Compound  Case  Theory  Remark  Mean high-frequency relative permittivity
ZrO₂ in the tetragonal P42/nmc phase with 12.5% yttrium and 12.5% tantalum substitution on the cation sublattice  fully relaxed, single Zr₂₄Y₄Ta₄O₆₄ SQS  DFT-LDA  not checked against measurements  5.48
Y/Ta co-substituted Pca2₁ ZrO₂ (Y on 6.25% of cation sites, Ta on 6.25% of cation sites)  fully relaxed, single Zr₂₈Y₂Ta₂O₆₄ SQS  r2SCAN+rVV10  not checked against measurements  5.04
cation–anion codoped Pca2₁ ZrO₂ (Nb on 6.25% of cation sites, N on 3.12% of anion sites)  fully relaxed, single Zr₃₀Nb₂O₆₂N₂ SQS  r²SCAN  not checked against measurements  5.24
HfO₂ (polar orthorhombic Pca2₁) doped with Sr on 9.38% of the cation sublattice and charge-balanced by vacancies on 4.69% of O sites  fully relaxed, single Hf₂₉Sr₃O₆₁ SQS  r2SCAN+rVV10  not checked against measurements; the polar phase is strongly distorted  4.55
monoclinic (P21/c) HfO2 with Mn on 9.38% of the cation sites and compensating vacancies on 4.69% of the O sites  stress-free, one quasi-random Hf29Mn3O61 cell  r2SCAN+rVV10  not checked against measurements  4.52
polar orthorhombic (Pca21) ZrO2 with Y on 12.5% of the cation sites and compensating vacancies on 3.12% of the O sites, with the dopants filling adjacent cation planes in turn, normal to the polar phase's c axis  stress-free, Zr28Y4O62 cell  r2SCAN+rVV10  the polar phase is strongly distorted  4.88
monoclinic (P21/c) Hf0.5Zr0.5O2 with Sm on 18.8% of the cation sites and compensating vacancies on 4.69% of the O sites  stress-free, one quasi-random Hf13Zr13Sm6O61 cell  r²SCAN  not checked against measurements  4.54
ZrO₂ (polar orthorhombic Pca2₁) doped with Mg on 6.25% of the cation sublattice and charge-balanced by vacancies on 3.12% of O sites  (111)-oriented film at 0% biaxial strain, single Zr₃₀Mg₂O₆₂ special quasirandom structure  GGA-PBEsol  not checked against measurements  5.32
t-phase ZrO₂ (P42/nmc) doped with 3.12% Sc (cation-site basis) and 1.56% Cl (anion-site basis)  fully relaxed, single Zr₃₁ScO₆₃Cl SQS  DFT-LDA  not checked against measurements  5.56
P21/c-phase HfO₂ with 6.25% of the cation sites taken by Sc and 3.12% of the anion sites taken by F  fully relaxed, single Hf₃₀Sc₂O₆₂F₂ SQS  r2SCAN+rVV10  not checked against measurements  4.51
P21/c Hf₀.₅Zr₀.₅O₂ with 6.25% of the cations replaced by Al and 6.25% by Ta  fully relaxed, single Hf₁₄Zr₁₄Al₂Ta₂O₆₄ SQS  HSE  not checked against measurements  4.38
vacancy-compensated N-doped tetragonal ZrO₂ (P42/nmc), with N on 3.12% of anion sites and vacancies on 1.56% of O sites  Zr₃₂O₆₁N₂ supercell in its lowest-energy orientation, clamped to the +2% biaxially strained (001) plane of the polar phase  GGA-PBEsol  not checked against measurements; the tetragonal cell is distorted, and is tetragonal only on average  5.32